Calculated properties

Task: estimate the r²SCAN result for an O atom (bonded to 1 In, 1 Ga and 1 Zn; 3.52 Å from the defect) at an O vacancy (charge +2; the missing O was bonded to 1 In, 1 Ga and 1 Zn; nearest metals In at 2.2 Å, Zn at 2.7 Å, Ga at 2.8 Å, Zn at 3.0 Å and Zn at 3.2 Å) in low-density non-crystalline InGaZnO4 (mass density 5.24 g/cm³) (remark: not checked against measurements; a learned potential made the glass; without the cell's charged background, about 0.2 eV higher per unit of positive charge; with the core hole its sign may differ).
Answer: initial-state contribution to the O 1s binding energy shift from the average over O atoms in the defect-free film -0.58 eV and initial-state oxygen 1s core-electron binding energy minus that of the same atom without the defect 0.12 eV